Calculated properties

| Compound | System | Functional | Remark | Result |
|---|---|---|---|---|
| the reaction SiH3F* → SiH3* + F* on Mo(110) | - | rev-vdW-DF2 | not checked against measurements | reaction energy with each species adsorbed separately 0.19 eV |
| the reaction NbF* → Nb* + F* on Si-terminated NbSi2(10-12) | - | optB88-vdW//rev-vdW-DF2 | this method puts whole depositions too far uphill; the surface itself rearranges | reaction energy with each species adsorbed separately 0.85 eV |
| Cl-Si(100) surface (2×1, 1 Cl on each dimer atom) | etch step (*Si)2(*SiCl)Si• + COF2(g) → (*Si)2(*SiCl)SiF + COF(g) (the dangling bond taking F from COF2), 1.18 nm² slab model | rev-vdW-DF2//r²SCAN+rVV10 | not checked against measurements | reaction energy from separated reactants to separated products -0.40 eV; ΔE (separated reactants → adsorbed products) -0.55 eV; E_des of the gaseous product 0.15 eV |
| reaction Rh(C2H4)(acac)* → Rh(acac)* + C2H4* on Rh(111) | acac: acetylacetonate | optB88-vdW//rev-vdW-DF2 | this method puts whole depositions too far uphill | reaction energy with each species adsorbed separately 0.16 eV |
| reaction Me-amd* → CH3CNCH3* + CH3N* on Al/Sc-terminated Al3Sc(111) | Me-amd: N,N'-dimethylacetamidinate | optB88-vdW//rev-vdW-DF2 | not checked against measurements | reaction energy with each species adsorbed separately -0.98 eV |
| amorphous SiBCN with 8% H (modelled as Si28B24N54C8H10) | reaction B-N + NH3 → B-NH2 + H-N of one molecule with one B-N bond, at one 1.46 Å bond picked for a low transition state, with the attacked B bonded to 1 N and 2 C, and the leaving N to 1 B and 2 Si at angles of 98° and 130° to the bond | r²SCAN on r²SCAN+rVV10 geometries | the same calculation in r2SCAN+rVV10 missed its lab check on reaction energies; the glass is a bond-switching model; this glass's gap and easiest reactions may be those of defects; the attacked bond doesn't fully break | ΔEr with respect to the isolated gas molecule and the empty glass host (exothermic if < 0) -0.40 eV |
| *SiCH3 → *CH3 + *Si on theta-CuAl2(001) (Al-terminated) | - | RPBE//rev-vdW-DF2 | not checked against measurements | reaction energy with each species adsorbed separately -0.10 eV |
| the reaction CH2CHCHCH2O* → CH2CHCHCH2* + O* on Ru(0001) | - | RPBE//rev-vdW-DF2 | not checked against measurements | reaction energy with each species adsorbed separately -0.84 eV |
| the reaction Al(CH3)3Br* + TaBr4* → Al(CH3)2Br* + Ta(CH3)Br4* on Al-terminated Al3Ta(110) | - | optB88-vdW//rev-vdW-DF2 | this method puts whole depositions too far uphill | reaction energy with each species adsorbed separately 0.44 eV |
| the reaction AlH3Cl* + TiCl3* → TiHCl3* + AlH2Cl* on Al-terminated γ-TiAl(110) | - | rev-vdW-DF2 | this method puts whole depositions too far uphill; a bond is so stretched that an adsorbate may be little more than its pieces | reaction energy with each species adsorbed separately -0.28 eV |
| a-Si3N4 with 4.3 NH2/nm² and 4.3 NH/nm² | etch step (*N)3Si(NH2) + HF(g) → (*N)2SiF(NH2) + *NH (HF breaking the Si-N back bond), at the silicon atom originally bound to nitrogen at 1.73, 1.73, 1.79 and 1.79 Å, with the 1.79 Å bond being cleaved, 1.16 nm² slab model | r²SCAN+rVV10 | not checked against measurements; its edge-sharing tetrahedra may be unusually reactive; one patch of a glass that a learned potential made; one site of one small amorphous model; the surface is metastable, as it has a lower form | reaction energy from separated reactants to product -1.81 eV |
| amorphous Al2O3 with 7.2×10¹⁴ OH/cm² | reaction O-H* + Ru(EtCp)(NC4H4) → O-Ru(EtCp)* + pyrrole (Ru(EtCp)(NC4H4) = (ethylcyclopentadienyl)(pyrrolyl)ruthenium), slab cell with a surface area of 1.11 nm² | optB88-vdW//r²SCAN+rVV10 | not checked against measurements; one patch of a glass that a learned potential made; the slab has a lower form | reaction energy to the adsorbed products, relative to the separated reactants -0.66 eV; reaction energy from the separated reactants to the separated products -0.46 eV; gaseous product desorption energy 0.20 eV |